DFT results

With r2SCAN, we obtain for ZrPdSn (Pnma, #62) a maximum ρλ over the transport axes of 220 ×10⁻¹⁶ Ω m².

Calculations on YMg₄Pt₅ (P4/mmm, #123) with r2SCAN yield a maximum ρλ over the transport axes of 15.6 ×10⁻¹⁶ Ω m².

With r2SCAN, we obtain for Rb₃NaZn₂F₉ (P3̄m1, #164) a maximum ρλ over the transport axes of 311 ×10⁻¹⁶ Ω m² and a degree of spin polarization of the current of -100 %.

Calculations on Zr3VCo8 (R3m) with r2SCAN yield a maximum ρλ over the transport axes of 15.1 ×10⁻¹⁶ Ω m² and a degree of spin polarization of the current of 10 %.

With r2SCAN+U, we obtain for NiTcO₂ (C2/m, #12) a maximum ρλ over the transport axes of 348 ×10⁻¹⁶ Ω m² and a degree of spin polarization of the current of -64 %.

Calculations on Mg₅Zn₂ (C2/c, #15) with r2SCAN yield a maximum ρλ over the transport axes of 17.1 ×10⁻¹⁶ Ω m².

With r2SCAN+rVV10, we obtain for TaRh₂Te₆ (C2/m, #12) a maximum ρλ over the transport axes of 40.0 ×10⁻¹⁶ Ω m².

With r2SCAN, we obtain for ThZn₄Ga₃ (P4/mmm, #123) a maximum ρλ over the transport axes of 33.7 ×10⁻¹⁶ Ω m².

Calculations on InGa (C2/m) with r2SCAN yield a maximum ρλ over the transport axes of 9.22 ×10⁻¹⁶ Ω m².

Calculations on Fe2Co7Ni (C2/m) with r2SCAN yield a maximum ρλ over the transport axes of 11.4 ×10⁻¹⁶ Ω m² and a degree of spin polarization of the current of 73 %.

Calculations on WPt₆Ag (P4/mmm, #123) with r2SCAN yield a maximum ρλ over the transport axes of 20.8 ×10⁻¹⁶ Ω m².

With r2SCAN, we obtain for Sr₃Ag₈ (Immm, #71) a maximum ρλ over the transport axes of 28.1 ×10⁻¹⁶ Ω m².

Calculations on Y2IrCu2 (C2/c) with r2SCAN yield a maximum ρλ over the transport axes of 37.0 ×10⁻¹⁶ Ω m².

Calculations on CeNi₄Si (Cmmm, #65) with r2SCAN yield a maximum ρλ over the transport axes of 15.4 ×10⁻¹⁶ Ω m².

With r2SCAN, we obtain for MnPdAu₂ (P4/mmm, #123) a maximum ρλ over the transport axes of 13.2 ×10⁻¹⁶ Ω m² and a degree of spin polarization of the current of 47 %.

Calculations on Ti₃CSe (Cmcm, #63) with r2SCAN yield a maximum ρλ over the transport axes of 38.8 ×10⁻¹⁶ Ω m².